Simulation summary

Ir(111) with 25% of its top-layer atoms replaced by Sn by RPBE (remark: the added element's arrangement is assumed) → electron work function 4.55 eV
amorphous In-Ga-Zn-O (In:Ga:Zn = 2:1:1), Zn atom (bonded to 4 O at 1.86 to 2.09 Å), defect-free, melt-quenched sample 6 by HSE06 on r2SCAN geometries (remark: such values missed their lab check; a learned potential made the glass) → ⁶⁷Zn NQCC (C_Q) -39.3 MHz
gas-phase ion-pair formation e⁻ + InCl2(OMe) → InCl(OMe)⁺ + Cl⁻ + e⁻ by CCSD(T)//ωB97X-D3(BJ) (remark: not checked against measurements) → thermochemical reaction threshold ΔE(0 K) 7.97 eV
CoSi2 (Fm-3m), freestanding 0.71 nm thick membrane with (100) surface orientation, made, 5 atomic planes, top and bottom surfaces terminated by silicon by RPBE on rescaled r2SCAN geometries (remark: this method missed its lab check on elements' work functions) → Φ 4.79 eV
HCN surface species on C54-TiSi2(131) with Si and Ti in the outermost layer (axis lengths a < b < c) by r2SCAN+rVV10//rev-vdW-DF2 (remark: the same calculation in rev-vdW-DF2 missed its lab check; the surface itself rearranges) → adsorption energy (negative values indicate binding) -2.20 eV, formation energy taking CH4(g), NH3(g) and H2(g) as reference states 1.38 eV
2H-MoSe2 (P63/mmc) with Ta on 2% of the Mo sites (3.2×10²⁰ cm⁻³), bulk layered crystal, periodic array of neutral dopants, at the undoped r2SCAN+rVV10 lattice, no spin-orbit coupling by r2SCAN on r2SCAN+rVV10 geometries (remark: not checked against measurements) → doped-to-undoped band velocity ratio at the Fermi surface, corrected for supercell band folding 0.96, spectral weight of the unfolded band at the Fermi surface 82 %, proportion of the band's wavefunction weight on Ta sites at E = EF 3.8 %, wavefunction weight of the undoped band on the replaced atom at kF 1.4 %
otherwise H-passivated 4H-SiC(000-1) surface with bilayer-high steps, reaction Cl* + H* → HCl(g) (recombinative desorption) at an atom of a step's edge and a top atom bonded to it (Si-Cl and C-H), 2.62 nm² slab cell by RPBE//r2SCAN+rVV10 (remark: r2SCAN+rVV10 missed its lab check on barriers; the saddle may be that of another motion) → Ea 3.34 eV, reverse activation energy from the adsorbed products 0.02 eV, ΔE‡_overall, largest rise from any state to a subsequent one, desorption step included 3.34 eV
near-interface Al_In in an a-HfO2/a-In3GaZn2O8 stack, in the amorphous In3GaZn2O8, 1.5 Å away from interface 1 by r²SCAN (remark: one site in one model; shallow levels aren't counted) → Fermi-level-independent charge state in the band gap of amorphous In3GaZn2O8 0.00 e
c-Si, defect pair of a substitutional zinc impurity and a substitutional zinc impurity, charge +1, spin 1/2, about C2h symmetry, nucleus: Zn with 3 Si at 2.37 to 2.41 Å and 1 Zn at 2.77 Å, part of the defect, 2.37 Å from the atom with the most spin, mean of 2 alike by DD-PBE0 on HSE06 geometries (remark: probably depends on the cell's size; sensitive to the k-mesh) → CQ(⁶⁷Zn) 48.0 MHz, site spin magnetisation (Voronoi-cell integration) 0.050 electrons
GaAs (F-43m), in biaxial tension in (111), equal strains in the plane, free along its normal by r²SCAN → ΔV/V0 at 12% biaxial strain 20.3 %, ΔV/V0 at 14% biaxial strain 23.8 %, ΔV/V0 at 16% biaxial strain 27.4 %, ΔV/V0 at 18% biaxial strain 31.2 %, ΔV/V0 at 20% biaxial strain 34.9 %, ΔV/V0 at 22% biaxial strain 38.8 %
gas-phase reaction MoF5(NEt2) → MoF5 + NEt2 by r2SCAN-D4//PBE0-D3(BJ) (remark: not checked against measurements) → bond dissociation enthalpy, ΔH_298 222.5 kJ/mol
single gas-phase pair of neutral Cr and Pt atoms, lowest electronic state found, relative to the separated-atom limit by scalar-relativistic MP2 (remark: not checked against measurements) → V(r = 0.8 Å) 405.4 eV, V(r = 0.9 Å) 237.5 eV
amorphous HfO2 with 6.7 OH/nm², reaction O-H* + Hf(MeCp)2Me(OMe) → O-Hf(MeCp)2(OMe)* + CH4 (Hf(MeCp)2Me(OMe) = methoxo(methyl)bis(methylcyclopentadienyl)hafnium) at a full inhibitor layer of bis(dimethylamino)dimethylsilane (bound by SiMe2(NMe2)2 + H* → SiC4H12N* + C2H7N; 1.7 per nm²), in-plane cell area 1.19 nm², pressure of the gas 10 Pa by transition-state theory on HSE06-D3(BJ)//r2SCAN+rVV10 (remark: not checked against measurements; a surface atom is drawn up, over an unknown barrier; an unconfirmed saddle; one patch of a glass that a learned potential made; with estimated vibrations) → log10 k_fwd (k_fwd in s⁻¹, adsorbed reactant) at 250 °C -11.0
beta-Si3N4 (P63/m), interstitial Pt, net spin 0 μB at charge +2 and 1 μB at charge +1 by HISS (remark: the spin is unsure; a lower electronic state was found; such values missed their lab check) → vertical luminescence energy for conduction-band electron capture, initial defect charge +2 4.14 eV, vertical optical transition energy for electron ionization at q = +1 6.41 eV, vertical optical emission energy, defect to valence band, charge +1 before capture 0.21 eV, vertical photoionisation energy for hole release from charge state +2 2.49 eV
(100)-oriented MgO with a clean surface, reaction Mg(OCH3)2* + 2 H* (on O) → Mg vacancy holding 2 H + Mg(OCH3)2(g) at a top Mg atom (originally bonded to 5 O), lateral cell area of 1.41 nm² by RPBE//r2SCAN+rVV10 (remark: not checked against measurements; a state may be metastable) → E_des(etch product) 2.47 eV
bare Mo(110), reaction Mo(NtBu)2(NMe2)2 → C12H29MoN4* + H* (by C-H scission; Mo(NtBu)2(NMe2)2 = bis(tert-butylimido)bis(dimethylamido)molybdenum), 1.54 nm² cell, gas at 10 Pa by transition-state theory on rev-vdW-DF2//r2SCAN+rVV10 (remark: this method missed its lab check on sticking probabilities; a lower path may exist; with estimated vibrations) → Arrhenius parameter Ea for the rate constant from the adsorbed state at 250 °C 0.70 eV, log10 k_fwd (k_fwd in s⁻¹, adsorbed reactant) at 250 °C 7.0, log10 of the reverse rate constant in s⁻¹ at 250 °C -1.9, base-10 logarithm of the reactive sticking coefficient, 250 °C 0.0
HI on the Al/Rh-terminated (110) surface of RhAl by RPBE//rev-vdW-DF2 (remark: the same calculation in rev-vdW-DF2 missed its lab check on binding energies; some starts fell apart, so it may be short-lived) → harmonic Gibbs free energy of adsorption at 10 Pa and 200 °C 0.93 eV, harmonic Gibbs free energy of adsorption at 10 Pa and 300 °C 1.15 eV, harmonic Gibbs free energy of adsorption at 10 Pa and 400 °C 1.36 eV
ZnGaInO4 (P2/m), substitutional gold on the gallium site, cation-ordered structure, total magnetic moment 0 μB for q = 0 and 1 μB for q = -1 by HSE (remark: such energies were too low in their lab check) → vertical optical transition energy for electron ionization at q = -1 1.63 eV, vertical optical emission energy, defect to valence band, charge -1 before capture 1.39 eV
PtAl (P213), free-standing 2.93 nm thick (100) film, 24 atomic layers, both faces Al/Pt-terminated and cut 0.92 Å above the next Al/Pt layer, 300 K, current along the more conductive in-plane <100> axis, by projection on atomic spheres by r²SCAN → relative contribution of atomic layer 13 from the top (aluminum and platinum) to the ballistic conductance 2.6 %, relative contribution of atomic layer 14 from the top (aluminum and platinum) to the ballistic conductance 3.1 %, relative contribution of atomic layer 15 from the top (aluminum and platinum) to the ballistic conductance 2.8 %, relative contribution of atomic layer 16 from the top (aluminum and platinum) to the ballistic conductance 2.9 %, relative contribution of atomic layer 17 from the top (aluminum and platinum) to the ballistic conductance 3.2 %, relative contribution of atomic layer 18 from the top (aluminum and platinum) to the ballistic conductance 3.6 %
the aqueous oxidation of the Si-H bond of SiH(GeH3)F-H (a cluster model of SiGe) by peracetic acid, 3 further explicit waters, etchant at 1 mol/L, multistep oxidation by B3LYP-D4/C-PCM (remark: this method missed its lab check) → rise in G at 25 °C evaluated between the same two points as the ωB97M-V barrier 75.2 kJ/mol
the aqueous equilibrium [Co(H2O)6]²⁺ + C2H2N3⁻ ⇌ [Co(C2H2N3)(H2O)5]⁺ + H2O, ligand, in any protonation state: 1,2,3-triazole by r2SCAN-D4/SMD//B3LYP-D4 with 12 explicit outer waters (remark: the same calculation in ωB97M-V/SMD missed its lab check; the method's mean absolute error on like measurements is 1.9 log units) → log10 of the stability constant at 25 °C 6.6
single gas-phase pair of neutral Ne and Os atoms, minimum-energy electronic state among those found by scalar-relativistic r2SCAN → highest occupied molecular orbital (HOMO) energy at r = 0.6 Å -5.36 eV, highest occupied molecular orbital (HOMO) energy at r = 0.7 Å -4.83 eV, highest occupied molecular orbital (HOMO) energy at r = 0.8 Å -4.43 eV, highest occupied molecular orbital (HOMO) energy at r = 0.9 Å -3.83 eV, highest occupied molecular orbital (HOMO) energy at r = 1 Å -3.41 eV, highest occupied molecular orbital (HOMO) energy at r = 1.1 Å -3.78 eV
adsorbate-free Co(0001), C atom (in CH3Ga; bonded to 3 H and Ga) of reacted GaMe3 (split into CH3Ga (on Co) and 2 × CH3 (on Co)), at a coverage of 1.19/nm² by RPBE ΔSCF on r2SCAN+rVV10 geometries (remark: its lab check passed, but had no case like this; other products may be lower; the hole is probably overscreened in this small cell) → BE(C 1s) relative to the Fermi edge with single-line experimental calibration 284.01 eV
product complex of the gas-phase reaction HfCpCl3 + SiH(OSiH3)3 → HfHCpCl2 + SiCl(OSiH3)3, singlet; second reactant: a molecular model of a hydride; surface modeled: silica by ωB97X-D3(BJ) → Hf–Cl separation for the bond that undergoes scission in the reaction 4.05 Å, Hf–Cl Mayer BO (bond cleaved in the reaction) 0.02, Si–H separation for the bond that undergoes scission in the reaction 2.43 Å, Si–H Mayer BO (bond cleaved in the reaction) 0.09, d(Hf–H) for the bond formed by the reaction 1.84 Å, Mayer bond order of the new Hf–H bond made by the reaction 0.80